| Crystal | Symmetry | Method | Remark | Bulk-to-shear modulus ratio | Longitudinal acoustic velocity [km/s] | Sound velocity v<sub>T</sub> (shear mode) [km/s] | Average speed of sound [km/s] | Debye temp. [K] | Lower limit of lattice thermal conductivity [W/m-K] |
|---|---|---|---|---|---|---|---|---|---|
| rhombohedral Ba1 F6 Ge1 | R-3m | DFT (r2SCAN) | - | 3.05 | 3.87 | 1.85 | 2.08 | 256 | 0.72 |
| cubic Co4 Ga4 Sr3 | I-43m | DFT (r2SCAN) | metallic, and in good metals electrons carry most of the heat | 1.71 | 4.40 | 2.52 | 2.80 | 308 | 0.72 |
| rhombohedral Ba7 Ca1 Ir2 O12 | R32 | DFT (r2SCAN) | - | 2.25 | 4.65 | 2.46 | 2.75 | 319 | 0.81 |
| tetragonal Fe1 Ga3 Rh4 | P4/mmm | DFT (r2SCAN) | metallic, and in good metals electrons carry most of the heat | 2.40 | 5.67 | 2.93 | 3.28 | 411 | 1.1 |